{"formula": "amorphous In-Ga-Zn-O (In:Ga:Zn = 3:1:1)", "case": "O atom (of a hydroxyl; neighbours Ga at 1.88 Å (which has 4 O), Ga at 2.02 Å (5 O); H at 0.975 Å; 0.97 Å from the defect) at interstitial H (charge -1; as a hydroxyl; nearest metals Ga at 2.4 Å, Ga at 2.4 Å, In at 3.0 Å, In at 3.0 Å and Zn at 3.3 Å)", "xc": "r2SCAN ΔSCF", "remark": "a learned potential made the glass; metals trap two of the electrons, and in HSE06 such forms are almost never as stable as charge +1; includes a lasting rearrangement of the glass; without the cell's charged background, about 0.2 eV higher per unit of positive charge", "oxygen 1s core-level binding energy minus its mean value in the film without defects [eV]": 1.18}
{"formula": "amorphous In-Ga-Zn-O (In:Ga:Zn = 5:1:3)", "case": "O atom (neighbours In at 2.14 Å (which has 6 O), In at 2.17 Å (5 O), In at 2.20 Å (6 O), Zn at 2.38 Å (5 O); 2.68 Å from the defect) at interstitial H (charge -1; as H on metal; nearest metals Zn at 1.7 Å, In at 1.9 Å, Zn at 2.6 Å, In at 3.2 Å and In at 3.3 Å)", "xc": "LAK ΔSCF on r2SCAN geometries", "remark": "not checked against measurements; a learned potential made the glass; usually not the lowest form at this charge; includes a lasting rearrangement of the glass; without the cell's charged background, about 0.2 eV higher per unit of positive charge", "oxygen 1s core-level binding energy minus its mean value in the film without defects [eV]": -0.77}
{"formula": "amorphous In-Ga-Zn-O (In:Ga:Zn = 1:4:1)", "case": "O atom (neighbours Ga at 1.85 Å (which has 5 O), Ga at 2.00 Å (6 O), In at 2.13 Å (6 O); 2.84 Å from the defect) at interstitial H (charge -1; as H on metal; nearest metals Ga at 1.5 Å, Ga at 2.6 Å, Ga at 2.6 Å, In at 2.9 Å and Zn at 3.2 Å)", "xc": "LAK ΔSCF on r2SCAN geometries", "remark": "not checked against measurements; a learned potential made the glass; usually not the lowest form at this charge; includes a lasting rearrangement of the glass; without the cell's charged background, about 0.2 eV higher per unit of positive charge", "oxygen 1s core-level binding energy minus its mean value in the film without defects [eV]": -0.42}
{"formula": "a-ZrO2 on a-Al2O3", "case": "O atom (bonded to 3 Al at 1.81 to 1.83 Å; 2.4 Å from the defect's centre; 3.9 Å into the amorphous Al2O3 from the other interface) at an O vacancy (charge 0; 5.2 Å into the amorphous Al2O3 from the interface) in a stack", "xc": "r2SCAN ΔSCF on HSE06 geometries", "remark": "atoms' shifts narrowly missed their lab check; one small model of the interface", "O 1s chemical shift relative to the same atom in the absence of the defect [eV]": 0.21}
{"formula": "amorphous indium-zinc oxide (1:5 In:Zn)", "case": "O atom (neighbours Zn at 1.97 Å (which has 4 O), Zn at 2.01 Å (4 O), Zn at 2.02 Å (3 O), Zn at 2.06 Å (5 O); 2.65 Å from the defect) at an O vacancy holding one H (charge -1; as H on metal; the missing O was bonded to 1 In and 3 Zn; nearest metals Zn at 1.8 Å, Zn at 2.0 Å, Zn at 2.2 Å, In at 2.7 Å and Zn at 3.0 Å)", "xc": "HSE06 ΔSCF on r2SCAN geometries", "remark": "not checked against measurements; a learned potential made the glass; it may ionize in a larger cell; metals trap two of the electrons, and in HSE06 such forms are almost never as stable as charge +1; includes a lasting rearrangement of the glass; without the cell's charged background, about 0.2 eV higher per unit of positive charge", "oxygen 1s core-level binding energy minus its mean value in the film without defects [eV]": 0.07}
{"formula": "ordered Hf0.5Zr0.5O2", "sg": "Pc, No. 7", "case": "La–H defect pair (La_Zr–H_i), polar orthorhombic phase, Hf and Zr in alternate (001) planes, charge 0, atom: O with 1 H at 0.97 Å, 1 Zr at 2.13 Å, 1 Hf at 2.24 Å and 1 La at 2.47 Å, 1.0 Å from the defect", "xc": "HSE06 ΔSCF on r2SCAN geometries", "remark": "such values missed their lab check", "O 1s XPS chemical shift vs. the equivalent site in the defect-free crystal [eV]": 2.24, "ΔEB(O 1s) relative to the perfect-crystal O site average [eV]": 2.01}
{"formula": "clean (111) surface of aluminum", "case": "O atom (in H2O; bonded to 2 H, and to Al of the surface) of reacted H2O2 (split into H2O (on Al) and O (on Al)), 0.91 nm⁻² coverage", "xc": "RPBE ΔSCF on r2SCAN+rVV10 geometries", "remark": "not checked against measurements; other products may be lower", "O 1s core-level shift relative to O bonded to H and O in gas-phase H2O2 (adsorbate-free surface's work function added) [eV]": -2.36}
{"formula": "a-Al2O3 on a-InGaZnO4", "case": "O atom (bonded to 1 Ga at 1.97 Å, 1 Zn at 2.09 Å and 2 In at 2.11 to 2.45 Å; 1.2 Å from the defect's centre; 6.8 Å into the amorphous InGaZnO4 from the other interface) at an O vacancy (charge +2; 6.4 Å into the amorphous InGaZnO4 from the interface) in a stack", "xc": "r2SCAN ΔSCF on HSE06 geometries", "remark": "atoms' shifts narrowly missed their lab check; one small model of the interface; includes a wider rearrangement of the stack; atoms move off their sites; the defect has rebonded away from its first site", "O 1s chemical shift relative to the same atom in the absence of the defect [eV]": 1.15}
{"formula": "wurtzite ZnO", "sg": "P63mc", "case": "Ag on Zn's site next to Ga on Zn's site, charge 0, atom: O with 1 Ga at 1.82 Å, 2 Zn at 1.96 to 1.97 Å and 1 Ag at 2.37 Å, 1.8 Å from the defect", "xc": "HSE06 ΔSCF on r2SCAN geometries", "remark": "such values missed their lab check", "ΔEB(O 1s) relative to the perfect crystal [eV]": 0.11}
{"formula": "clean m-ZrO2(001)", "case": "O atom (in ClMoO2; bonded to Mo, and to Zr of the surface; O-Mo 1.78 Å, O-surface Zr 2.14 Å) of reacted MoO2Cl2 (split into ClMoO2 (on O and Zr) and Cl (on Zr)), 0.93 nm⁻² coverage", "xc": "PBEsol ΔSCF on r2SCAN+rVV10 geometries", "remark": "not checked against measurements; the surface is metastable, as it has a lower form; other products may be lower", "EB(O 1s) − EB(O 1s, O bonded to Mo in MoO2Cl2 gas) [eV]": -1.67}
{"formula": "amorphous-SiO2/β-Ga2O3(-201) stack", "case": "O atom (bonded to 1 Si at 1.59 Å and 1 Ga at 1.81 Å with an angle of 137°; 3.1 Å from the defect's centre; 1.1 Å into the amorphous SiO2 from the interface) at interstitial H (charge -1; 1.1 Å into the β-Ga2O3 from the interface) in a stack", "xc": "PBEsol ΔSCF on HSE06 geometries", "remark": "atoms' shifts narrowly missed their lab check; one small model of the interface; includes a wider rearrangement of the stack; a lower structure may be missing", "O 1s chemical shift relative to the same atom in the absence of the defect [eV]": -2.09, "ΔEB^initial(O 1s) vs. the same atom without the defect [eV]": -1.69, "core-hole screening contribution to the O 1s shift with respect to the same atom in the absence of the defect [eV]": -0.40}
{"formula": "metal-insulator-metal stack (amorphous Al2O3, Mo(110) electrodes, O excess of 6.2 atoms/nm²)", "case": "O atom (bonded to 3 Al at 1.74 to 1.93 Å; 2.8 Å from the defect's centre; 3.1 Å into the amorphous Al2O3 from the electrode's outer plane) at H on O's site (1.0 Å outside the electrode's outer plane) in a stack", "xc": "LAK ΔSCF on r2SCAN geometries", "remark": "atoms' shifts narrowly missed their lab check; one small model of the interface; the stack has a lower, rebuilt form", "O 1s chemical shift relative to the same atom in the absence of the defect [eV]": 0.03}
{"formula": "a-Al2O3 on a-SiO2", "case": "O atom (bonded to 1 Si at 1.69 Å and 2 Al at 1.85 to 1.94 Å; 4.7 Å from the defect's centre; 0.8 Å into the amorphous Al2O3 from the interface) at an O vacancy (charge +1; spin moment 1 μB; 2.6 Å into the amorphous Al2O3 from the interface) in a stack", "xc": "HSE06 ΔSCF", "remark": "atoms' shifts narrowly missed their lab check; one small model of the interface; the mean of any spin-split line", "oxygen 1s binding energy minus its average over the interior of the amorphous Al2O3 lacking the defect [eV]": 1.84}
{"formula": "Al2O3/Al0.25Ga0.75N(0001)", "case": "O atom (bonded to 4 Al at 1.88 to 2.17 Å; 2.4 Å from the defect's centre; 3.2 Å into the amorphous Al2O3 from the interface at the N face (000-1) of Al0.25Ga0.75N) at an O vacancy (charge 0; 1.7 Å into the amorphous Al2O3 from the interface at the N face (000-1) of Al0.25Ga0.75N) in a stack", "xc": "r2SCAN ΔSCF on HSE06 geometries", "remark": "atoms' shifts narrowly missed their lab check; one small model of the interface; the glass has partly ordered; atoms move off their sites; a bond of the stack has broken", "oxygen 1s binding energy minus its average over the interior of the amorphous Al2O3 lacking the defect [eV]": 1.33}
{"formula": "cubic indium sesquioxide", "case": "Mo–vacancy defect pair (Mo_In–V_In), charge 0, on the In site with 6 O at 2.18 Å and the In site with 6 O at 2.13 to 2.23 Å, atom: O with 1 Mo at 1.78 Å and 1 In at 2.29 Å, 1.8 Å from the defect", "xc": "HSE06 ΔSCF on r2SCAN geometries", "remark": "such values missed their lab check", "ΔEB(O 1s) relative to the perfect crystal [eV]": 1.04}
{"formula": "amorphous In-Ga oxide (In:Ga = 1:1)", "case": "O atom (neighbours Ga at 1.96 Å (which has 5 O), In at 2.15 Å (5 O), In at 2.21 Å (4 O), In at 2.31 Å (6 O); 2.65 Å from the defect) at an O vacancy holding one H (charge +1; as H on metal; the missing O was bonded to 2 In and 1 Ga; nearest metals Ga at 1.7 Å, In at 2.2 Å, In at 2.3 Å, In at 3.6 Å and In at 3.7 Å)", "xc": "r2SCAN ΔSCF", "remark": "not checked against measurements; a learned potential made the glass; without the cell's charged background, about 0.2 eV higher per unit of positive charge", "oxygen 1s core-level binding energy minus its mean value in the film without defects [eV]": 0.90}
{"formula": "amorphous gallium-zinc oxide (2:1 Ga:Zn)", "case": "O atom (neighbours Zn at 1.92 Å (which has 4 O), Zn at 2.00 Å (4 O), Ga at 2.04 Å (5 O), Ga at 2.05 Å (5 O); 3.74 Å from the defect) at interstitial H (charge -1; as H on metal; nearest metals Ga at 1.5 Å, Ga at 2.6 Å, Ga at 2.8 Å, Ga at 3.1 Å and Zn at 3.1 Å)", "xc": "LAK ΔSCF on r2SCAN geometries", "remark": "not checked against measurements; a learned potential made the glass; usually not the lowest form at this charge; includes a lasting rearrangement of the glass; without the cell's charged background, about 0.2 eV higher per unit of positive charge", "oxygen 1s core-level binding energy minus its mean value in the film without defects [eV]": -0.29}
{"formula": "clean (110) surface of molybdenum", "case": "O atom (bonded to C and Si, and to Mo of the surface; one of 2 alike) of intact adsorbed SiPh(OMe)3, 0.65 nm⁻² coverage", "xc": "PBEsol ΔSCF on r2SCAN+rVV10 geometries", "remark": "not checked against measurements", "core-level O 1s binding-energy shift (relative to O bonded to C and Si in gaseous SiPh(OMe)3, after adding the adsorbate-free surface's work function) [eV]": 0.19}
{"formula": "amorphous In-Zn oxide (In:Zn = 5:1)", "case": "O atom (neighbours Zn at 2.02 Å (which has 5 O), In at 2.14 Å (6 O), In at 2.24 Å (5 O), In at 2.29 Å (5 O)), defect-free, quenched sample 4", "xc": "r2SCAN ΔSCF", "remark": "not checked against measurements; a learned potential made the glass", "oxygen 1s core-level binding energy minus its mean value in the film without defects [eV]": 0.36}
{"formula": "a-HfO2 on monolayer MoS2", "case": "O atom (bonded to 1 H at 0.97 Å and 2 Hf at 2.10 to 2.17 Å; bonded to the added H; 1.1 Å into the amorphous HfO2 from the interface) at Cl on S's site with added H (charge +1; spin moment 1 μB; 0.6 Å into the monolayer MoS2 from the interface) in a stack", "xc": "HSE06 ΔSCF on HSE06+D3(BJ) geometries", "remark": "atoms' shifts narrowly missed their lab check; one small model of the interface; the mean of any spin-split line", "oxygen 1s binding energy minus its average over the interior of the amorphous HfO2 lacking the defect [eV]": 1.64}
{"formula": "amorphous In-Ga-Zn-O (In:Ga:Zn = 2:3:1)", "case": "O atom (neighbours Ga at 1.89 Å (which has 4 O), Zn at 2.02 Å (4 O), Zn at 2.04 Å (4 O), In at 2.13 Å (5 O); 2.64 Å from the defect) at an O vacancy (charge +2; the missing O was bonded to 2 In and 2 Ga; nearest metals Ga at 2.2 Å, In at 2.4 Å, In at 2.5 Å, Ga at 3.0 Å and Ga at 3.3 Å)", "xc": "LAK ΔSCF on r2SCAN geometries", "remark": "not checked against measurements; a learned potential made the glass; without the cell's charged background, about 0.2 eV higher per unit of positive charge", "oxygen 1s core-level binding energy minus its mean value in the film without defects [eV]": 1.07}
{"formula": "o-Hf0.5Zr0.5O2(100) on a-Al2O3", "case": "added O atom (bonded to 1 O at 1.45 Å and 1 Al at 1.81 Å with an angle of 96°; 4.1 Å into the amorphous Al2O3 from the interface) at interstitial O (charge 0; 4.1 Å into the amorphous Al2O3 from the interface) in a stack", "xc": "HSE06 ΔSCF", "remark": "atoms' shifts narrowly missed their lab check; one small model of the interface; the alloy is an ordered stand-in; a lower structure may be missing; includes this model's interface dipole", "O 1s core-level shift from the average line within undefected orthorhombic-phase Hf0.5Zr0.5O2 [eV]": 2.33}
{"formula": "metal-insulator-metal stack (amorphous SiO2, Mo(110) electrodes, O excess of 1.8 atoms/nm²)", "case": "O atom (bonded to 1 B at 1.39 Å, 1 Si at 1.64 Å and 1 Mo at 2.38 Å; bonded to the added B; 2.3 Å into the amorphous SiO2 from the electrode's outer plane) at interstitial B (1.7 Å into the amorphous SiO2 from the electrode's outer plane) in a stack", "xc": "LAK ΔSCF on r2SCAN geometries", "remark": "atoms' shifts narrowly missed their lab check; one small model of the interface; the stack has a lower, rebuilt form; includes a wider rearrangement of the stack", "O 1s chemical shift relative to the same atom in the absence of the defect [eV]": 2.03}
{"formula": "ZrSiO4", "sg": "I41/amd", "case": "P on Si's site next to a vacancy of Zr, charge -3, atom: O with 1 Si at 1.59 Å and 1 Zr at 2.06 Å, 2.2 Å from the defect", "xc": "PBEsol ΔSCF on r2SCAN geometries", "remark": "such values missed their lab check", "ΔEB(O 1s) relative to the perfect crystal [eV]": -1.95}